r²SCAN+rVV10 predicts that ZnCaSrSbAs(100) in Cmc2$_1$ (ZnCaSrSbAs termination above ZnCaSrSbAs, from the bulk band edges) has an ionization potential of 3.6 eV.

HSE06 gives Sn$_2$KCl$_5$(101) in I4/mcm (a half layer of Cl termination above Cl and Sn, from the bulk band edges) an ionization potential of 6.9 eV.